Calculated properties

Calculations on a (010)-oriented surface of SZO in C2/c (10.0-Å-thick slab) with optB86b-vdW (remark: doubtful: it includes the strain energy of another functional's geometry) yield a surface formation energy of 1.3 J m⁻².

With r2SCAN, we obtain for a neutral vacant In site in Sr2InAs2 in Cc (30-atom host supercell, chemical potentials taken from the elemental phases) a defect formation energy of -0.4 eV.

With RS-DDH, we obtain for a neutral O vacancy (site 2 of 3) in AgGeAsO5 in C2/c (32-atom cell) a calculated largest spacing between adjacent energy levels near the Fermi level of 3.358 eV and a calculated highest occupied to lowest unoccupied eigenvalue gap of 3.358 eV.

With HSE06, we obtain for C-site N (site 4 of 4) in GeSi3C3Sn in C2 (substituted fraction x = 1/12) a substitution energy of 0.1 eV.